formula; space group; functional; remark; result
SnCuY₂; P4/mmm, tetragonal; DFT-r2SCAN; without LO-TO splitting; highest phonon wavenumber at q = 0 (without LO–TO splitting) 198 cm⁻¹
V₅Ti; P-3m1, trigonal; DFT-r2SCAN; doubtful; "orientation-averaged ρλ product 5.597 10⁻¹⁶ Ω m²; ab-plane ρ × λ 6.034 10⁻¹⁶ Ω m²"